Simulation summary

When LiRa2ReO6 in Fm-3m is calculated with r²SCAN, the nearest neighbours (Re–O) is 1.89 Å, the nearest neighbours (Li–O) is 2.26 Å and the nearest neighbours (Ra–O) is 2.94 Å.
We ran r²SCAN on Ta5Rh in Cmmm and found that its colour CIELAB (L*) is 82, its colour CIELAB (a*) is -1, its colour CIELAB (b*) is 4 and its colour CIELAB (C*) is 4.
We ran r²SCAN on CrCoNiRh in Pmmm and found that its calculated band gap is 0.00 eV.
We ran r²SCAN on Heusler LiNi2Ge in Fm-3m and found that its unscreened plasma energy of free electrons is 6.51 eV, its lowest plasmon is 17.35 eV, its plasmonic quality −ε1/ε2 at 633 nm is 0.30, its sunlight absorbed by an opaque piece is 38 %, its daylight through a 10 nm film is 37 % and its mean interband ε2 from 800 to 2500 nm is 11.
We ran r²SCAN on Mg2PdPt6 in P42/mnm and found that its nearest neighbours (Mg–Pd) is 2.73 Å and its nearest neighbours (Pt–Pt) is 2.73 Å.
When ScSnTe3 in P21/m is calculated with r2SCAN+rVV10, the permittivity at 633 nm (ε1) is 10 and the permittivity at 633 nm (ε2) is 9.1.
When SrPt4Ge2 in P42/mnm is calculated with r²SCAN, the states at Fermi level with spin-orbit coupling is 0.39 per eV per atom.
When Ti6BTe2 in P-62m is calculated with r²SCAN, the states at Fermi level with spin-orbit coupling is 1.08 per eV per atom.
When Mg3AgSn2 in P4/mmm is calculated with r²SCAN, the elastic constant (C11) is 67.8 GPa, the elastic constant (C12) is 41.5 GPa, the elastic constant (C13) is 55.3 GPa, the elastic constant (C33) is 50.1 GPa, the elastic constant (C44) is 14.5 GPa and the elastic constant (C66) is 12.9 GPa.
When Bi4O5Br2 in P21 is calculated with r²SCAN, the calculated least direct gap with spin-orbit coupling is 2.77 eV.
We ran r2SCAN+SOC on NaMgScCl6 in P-31c and found that its valence spin splitting is 0.00 meV, its valence spin splitting coefficient α is 0.00 eV Å, its conduction spin splitting is 0.00 meV and its conduction spin splitting coefficient α is 0.00 eV Å.
When Ba3SrSi8O8N8 in P1 is calculated with HSE, the calculated least direct gap is 5.33 eV and the calculated band gap with spin-orbit coupling is 5.33 eV.
We ran r²SCAN on PdAu4Zn5 in P4/mmm and found that its unscreened plasma energy of free electrons is 8.56 eV, its least unscreened plasma energy over polarisations is 7.69 eV, its lowest plasmon is 11.75 eV, its plasmonic quality −ε1/ε2 at 633 nm is 2.5, its sunlight absorbed by an opaque piece is 18 % and its daylight through a 10 nm film is 40 %.
We ran HSE on TcHICl6 in P1 and found that its calculated band gap is 2.50 eV.
We ran r²SCAN on TmZnAl in P63/mmc and found that its permittivity at 633 nm (ε1) is -5.2 and its permittivity at 633 nm (ε2) is 12.
We ran r²SCAN on La2NiCu2 in C2/m and found that its states at the Fermi level per eV per atom of its element (La 5d) is 0.78, its states at the Fermi level per eV per atom of its element (La 4f) is 0.074, its states at the Fermi level per eV per atom of its element (Ni 3d) is 0.28 and its states at the Fermi level per eV per atom of its element (Cu 3d) is 0.067.
We ran r²SCAN on TlCoMnSe3 in P21/m and found that its mean Bader charge (Tl) is 0.61 e, its mean Bader charge (Co) is 0.72 e, its mean Bader charge (Mn) is 1.16 e and its mean Bader charge (Se) is -0.83 e.
When Ca2TaWO6 in R3 is calculated with r2SCAN+U, the volume is 12.5 Å³ per atom.
We ran r²SCAN on ThNpS3 in Pnma and found that its volume is 23.5 Å³ per atom.
We ran r2SCAN+U on LiV4O10 in P1 and found that its volume is 14.0 Å³ per atom.
When Ca2Ni3Rh in R-3m is calculated with r²SCAN, the magnetisation is 0.046 T and the spin polarisation at Fermi level is -21 %.
When LaYCuGa in F-43m is calculated with r²SCAN, the colour CIELAB (L*) is 76, the colour CIELAB (a*) is 1, the colour CIELAB (b*) is -1 and the colour CIELAB (C*) is 1.
We ran r2SCAN+U on LaCr(PO4)2 in P-3 and found that its field gradient Vzz (La) is -9.23 ×10²¹ V/m², its field gradient's asymmetry (La) is 0.00, its quadrupole coupling size (La) is 46.0 MHz, its highest NQR line (La) is 9.85 MHz, its field gradient Vzz (Cr) is -1.38 ×10²¹ V/m² and its field gradient's asymmetry (Cr) is 0.00.
We ran r²SCAN on LiSi2B in P42/nmc and found that its hole mass (in the ab plane) is 0.33 m_e and its hole mass (along c) is 0.22 m_e.